Simulation summary

- Ga2 Ge4 La3, slab model of the (001) surface, ca. 8 Å thick, in the ordered crystal's own setting: HSE density of electronic states g(E) within roughly 0.2 eV on either side of the Fermi level 0.367 states/eV per atom
- Co3 Fe2 Ir1 Ti6 (space group I4mm, no. 107): PET-OMat-S (machine-learned potential) K0 168 GPa
- Co1 Pt2 (space group I4_1/amd, no. 141), (110) face, film thickness 4.0 Å: r²SCAN density of electronic states g(E) within roughly 0.2 eV on either side of the Fermi level 0.793 states/eV per atom, near-EF spin polarization -38.58 %, largest local magnetic moment (spin contribution) 2.326 Bohr magnetons
- Hf2 Ru1 (space group P4/mmm, no. 123), (101) face, film thickness 12.3 Å: GGA-PBEsol E_surf 2.48 J/m2
- Br1 Cs1 Hg1 I2 (space group P2_1/m, no. 11), (110) face, film thickness 10.2 Å: DFT-LDA ionization potential 6.55 eV
- KBr3 (potassium tribromide) (space group R-3m, no. 166): DD-RSH-CAM theoretical widest DOS gap near the Fermi level EF 4.938 eV, theoretical energy gap between occupied and unoccupied states 4.938 eV
- LaLuO3 (lanthanum lutetium oxide) (space group P6_3/mmc, no. 194), neutral Lu vacancy, simulation box of 30 atoms: r²SCAN average nearest-neighbor outward relaxation at the defect site 0.147 Å, maximum atomic displacement in the host lattice 0.234 Å
- Hf2 Sc1 Zn9, slab model of the (100) surface, thickness: approx. 8 Å, indexing: ordered cell, substitution: Ag for outermost Zn: HSE vacuum work function 4.11 eV
- HgZn2SSe2 (space group I-4m2), neutral S interstitial, 30-atom cell, from the pure elements: HSE (remark: doubtful: it includes the strain energy of another functional's geometry) E_form 1.42 eV
- C2 N2 Ti5 V3 (space group Cm, no. 8), (010) face, film thickness 10.2 Å: DFT-LDA density of electronic states g(E) within roughly 0.2 eV on either side of the Fermi level 0.807 states/eV per atom, near-EF spin polarization 7.47 %
- As4 Hg1 Mg1 Pb2 (space group C2, no. 5): r²SCAN lattice parameter along the a axis 8.762 Å, b lattice parameter 12.35 Å, cell parameter along the c axis 6.198 Å, mass per unit volume 6.569 g/cm3, mean nearest-neighbour distance 2.651 Å, average distance from Pb to its 4 nearest neighbors 2.722 Å
- Co2 Ni1 Pd1 (space group P-6m2, no. 187), (11-20) face, film thickness 6.4 Å: GGA-PBEsol vacuum work function 4.65 eV